Computed values

Compound	Method	Hirshfeld partial charge on the W atom of the first reactant [e]	d(Ge–H) of the reacting bond in the second reactant [angstrom]	MBO of the reacting Ge–H bond in reactant 2	Hirshfeld charge of the germanium atom in the second reactant [e]
oxidative addition reaction W(CO)₅ + GeH₄ → WH(GeH₃)(CO)₅ in the gas phase	ωB97X-D3(BJ)	0.13	1.53	0.96	0.24